Calculated properties

DFT (r2SCAN) gives SrAlNbO5 [C2/c] a largest ωLO among the polar modes of 865 cm^-1. HSE06 with spin–orbit coupling predicts that Tl2ZrS3 [P21/m] has a Seebeck coefficient S of the undoped material at 900 K of 196 uV/K. HSE06 with spin–orbit coupling predicts that electron transport in orthorhombic copper(I) oxide [#74] has a Seebeck coefficient (1e+18 cm⁻³ doping, 600 K) of -355 uV/K, a Seebeck coefficient (1e+19 cm⁻³ doping, 600 K) of -171 uV/K and a Seebeck coefficient (1e+20 cm⁻³ doping, 600 K) of -60 uV/K. DFT (r2SCAN) predicts that orthorhombic TiNiGe [#62] has a Ti rms displacement from equilibrium along a, ⟨u_a²⟩^(1/2), at 298 K of 0.066 Å, a root mean square displacement (RMSD) of Ti along the crystallographic b axis at 298 K of 0.071 Å, a root mean square atomic displacement (Ti, ∥ c, 298 K) of 0.068 Å, a Ni rms displacement from equilibrium along a, ⟨u_a²⟩^(1/2), at 298 K of 0.071 Å, a root mean square displacement (RMSD) of Ni along the crystallographic b axis at 298 K of 0.071 Å and a root mean square atomic displacement (Ni, ∥ c, 298 K) of 0.067 Å. DFT (r2SCAN) predicts that Lu3(SeO3)4F [P63] (at 300 K) has a frequency at 50% cumulative lattice thermal conductivity for 100 nm grains of 40 cm^-1 and a frequency at 90% cumulative lattice thermal conductivity for 100 nm grains of 135 cm^-1. r²SCAN+rVV10 and r²SCAN gives triclinic ZnInAlTeSe3 [#1] a piezoelectric stress coefficient e33 maximized over crystal orientation of 0.23 C/m2, a maximum longitudinal piezoelectric coefficient d33* of 3.5 pC/N, a largest shear component of the piezoelectric strain tensor of 6.0 pC/N, a hydrostatic piezoelectric strain coefficient (magnitude) of 0.3 pC/N, a maximum longitudinal piezoelectric voltage coefficient of 39.5 mV m/N and a max. thickness-mode k² of 0.7 %. PBEsol with spin–orbit coupling predicts that half-Heusler CaAuBi has a resistivity temperature coefficient α at 300 K of 0.35 % per K, a volume resistivity at 77 K of 5.5 micro-ohm cm, a current-weighted MFP at 300 K of 32 nm, a Drude scattering time τ at 300 K of 50 fs, an electronic thermal conductivity LσT at 300 K (Wiedemann–Franz) of 28 W/(m·K) and an unscreened plasma energy ħω_pl of 1.9 eV. HSE06 with spin–orbit coupling gives electrons in AgCuIn2Te4 [I-4] a (S²σ/τ)_max at T = 300 K of 2.4 ×10¹⁰ W/(m K² s), a (S²σ/τ)_max at T = 600 K of 8.7 ×10¹⁰ W/(m K² s) and a (S²σ/τ)_max at T = 900 K of 19 ×10¹⁰ W/(m K² s).